formula & case & theory & remark & surface excess energy per unit area relative to the parent crystal and gaseous H₂O at 0 K, averaged over both sides [J/m2] & ΔE vs. bulk m-phase (P21/c) and free H₂O at 0 K [meV per cation] \\
\hline
a free-standing (001) film of 2 cation layers cut from tetragonal (P42/nmc) HfO2 & indexed on a 3.6 × 3.6 × 5.2 Å cell, with 2 H2O taken up on each face per 25 Å² cell & r²SCAN on r²SCAN+rVV10 geometries & not checked against measurements; the film left that phase as it relaxed, and what it became depends on the search & -0.221 & -28.2 \\